## an O vacancy with added 2 H near the interface of amorphous Al2O3 on β-Ga2O3(-201), 3.1 Å into the amorphous Al2O3 from interface 1
TASK results
remark: one site in one model; one charge is only metastable; the passivant doesn't stay bonded at the defect; its depth differs with its charge; the same calculation in HSE06 missed its lab check
E(+4/+3) − E_V(β-Ga₂O₃): 4.30 eV

## interstitial H defect near the a-SiO₂/β-Ga₂O₃ interface with (-201) orientation, 0.1 Å into the β-Ga2O3 from interface 2, bonded to 1 O at charge +1, bonded to 1 Ga at charge -1
DFT (r2SCAN) results
remark: one site in one model; a metastable level in HSE06; the H stays a proton, with its electrons on the stack's own atoms; its depth differs with its charge; the same calculation in HSE06 missed its lab check
E(0/-1) − E_V(β-Ga₂O₃): 1.88 eV